DFT results

formula; space group; case; functional; remark; result
monoclinic ZrO2; -; Rh on the Zr site; r2SCAN; the spin is unsure; "m_loc(Rh), q = +4, PAW-sphere projection 1.29 μ_B; m_loc(Rh), q = +2, PAW-sphere projection 1.42 μ_B; m_loc(Rh), q = +1, PAW-sphere projection 1.15 μ_B; m_loc(Rh), q = 0, PAW-sphere projection 0.73 μ_B"
GaInZnO4; R3m; Rh on the Zn site; r2SCAN; the spin is unsure; m_loc(Rh), q = 0, PAW-sphere projection 0.78 μ_B